Calculated properties

crystal  system  theory  remark  log10 D_defect (cm²/s) at 300 °C, ⊥ [-110]  log10 [δ_sD_s (cm³/s)] across [-110], 100 °C, stoichiometric compound  log10 [δ_sD_s (cm³/s)] across [-110], 300 °C, stoichiometric compound  log10 [δ_sD_s (cm³/s)] across [-110], 400 °C, stoichiometric compound
Ti adatom on a C54 TiSi2(111) slab terminated by Si atoms  top atoms shifted to the lowest form found in the cut's own cell, with a the shortest axis and c the longest  r²SCAN + transition-state theory with r²SCAN vibrations  this method missed its lab check on pure metals' adatoms; a lower path may exist; the path runs obliquely to this direction  -15.7  -41.8  -30.9  -27.8